DFT results

- tetragonal ordered Nb2W2.5Mo0.5 (P4/mmm), uniaxial strain ε = -2.4% along [100]: GGA-PBEsol V/N 16.1 Å3/atom
- rhombohedral La3SO3 (R-3): SevenNet-l3i5 (machine-learned potential) V/N 21.8 Å3/atom